Calculated properties

## Cr2La2SiO9 (space group C2/m, monoclinic)
PBE+U results
ΔEf: -3.02 eV/atom

## B2NSb (space group P-6m2, hexagonal)
DFT-LDA results
ΔEf: 1.48 eV/atom

## Ta2W3CrC6 (space group Cm)
DFT (PBE) results
remark: doubtful: it includes the strain energy of another functional's geometry
ΔEf: -0.15 eV/atom

## GeSi3C3Sn (space group P3m1)
DFT (PBE) results
ΔEf: 0.39 eV/atom

## ordered In0.5Ga0.5Bi (space group P-4m2, tetragonal)
PET-MAD-S 1.6 (machine-learned potential) results
ΔEf: -0.05 eV/atom

## Ti3WCo8 (space group R3m)
DFT (PBEsol) results
ΔEf: -0.25 eV/atom

## V2Hf3N5 (space group R-3m, rhombohedral)
SevenNet-0 (machine-learned potential) results
ΔEf: -1.45 eV/atom

## MoZrK2O6 (space group P4/mmm, tetragonal)
SCAN results
remark: doubtful: it includes the strain energy of another functional's geometry
ΔEf: -2.63 eV/atom

## MnCo3 (space group P4/mmm)
DFT (PBEsol) results
ΔEf: 0.09 eV/atom

## MoMnBa2Se6 (space group I4/m, tetragonal)
DFT (PBEsol) results
remark: not the ground state; doubtful
ΔEf: -0.97 eV/atom

## AlPtMo3Nb3 (space group R3, rhombohedral)
PET-OMAD-S (machine-learned potential) results
ΔEf: -0.29 eV/atom

## SnNbS4 (space group P3m1, trigonal)
WC results
remark: doubtful: it includes the strain energy of another functional's geometry
ΔEf: -0.75 eV/atom

## NbN (space group Fm-3m)
DFT (PBEsol) results
ΔEf: -1.17 eV/atom
observed: NbN (phase not stated): formation enthalpy -59 kcal/mol, or -1.28 eV/atom (298 K)

## Fe5Co4Ni (space group P4/mmm)
DFT (PBEsol) results
ΔEf: 0.00 eV/atom

## SiZrO4 (space group Cmmm)
revTPSS results
remark: doubtful: it includes the strain energy of another functional's geometry
ΔEf: -2.87 eV/atom
observed: SiZrO4 (zircon, I41/amd): formation enthalpy -2033.4 kJ/mol (298 K)

## In6Au4Rb (space group P-6m2, hexagonal)
r2SCAN meta-GGA results
ΔEf: -0.32 eV/atom

## K2MgTiO4 (space group Pmm2)
vdW-DF-C09 results
remark: doubtful: it includes the strain energy of another functional's geometry
ΔEf: -2.59 eV/atom

## Mn2SrSb2O8 (space group R-3, rhombohedral)
PBE+U results
ΔEf: -2.04 eV/atom

## Fe2Mn3O6 (space group P1, triclinic)
PBE+U results
ΔEf: -1.75 eV/atom

## CuInO2 (space group P4mm)
r2SCAN meta-GGA results
remark: doubtful: it includes the strain energy of another functional's geometry
ΔEf: -0.83 eV/atom

## ReW3S2Se6 (space group Pm, monoclinic)
PET-OMat-S (machine-learned potential) results
remark: doubtful: it includes the strain energy of another functional's geometry
ΔEf: -0.48 eV/atom

## TaSiC2 (space group P6_3mc, hexagonal)
DFT (PBEsol) results
remark: doubtful: it includes the strain energy of another functional's geometry
ΔEf: 0.10 eV/atom

## Ni7Co2Fe3 (space group Pmmm, orthorhombic)
DFT (PBE) results
ΔEf: -0.07 eV/atom

## AuPd7Gd6 (space group R-3, rhombohedral)
PBE+U results
ΔEf: -0.84 eV/atom

## ZrOTe (space group I-4m2, tetragonal)
SevenNet-0 (machine-learned potential) results
ΔEf: -1.19 eV/atom

## MnAl (space group Pm-3m)
PW91 results
remark: not the ground state; doubtful: it includes the strain energy of another functional's geometry
ΔEf: -0.12 eV/atom
observed: MnAl (phase not stated): formation enthalpy -0.225 eV/atom

## VMnLiF6 (space group P4_2nm, tetragonal)
MS2 results
remark: doubtful: it includes the strain energy of another functional's geometry
ΔEf: -2.87 eV/atom

## Mn2PtMo (space group F-43m, cubic)
MACE-MPA-0 (machine-learned potential) results
ΔEf: 0.04 eV/atom

## ZrReS4 (space group P-6m2)
r2SCAN meta-GGA results
remark: doubtful: it includes the strain energy of another functional's geometry
ΔEf: -0.93 eV/atom

## Mo4S3Se5 (space group P3m1), P3m1 order with 30% unlike pairs
PET-MAD-S 1.6+D3(BJ) (machine-learned potential) results
ΔEf: -0.86 eV/atom

## ZrSnS4 (space group Cmmm)
DFT (PBEsol) results
ΔEf: -0.87 eV/atom

## Hf2CB (space group R-3m)
DFT (PBEsol) results
ΔEf: -0.79 eV/atom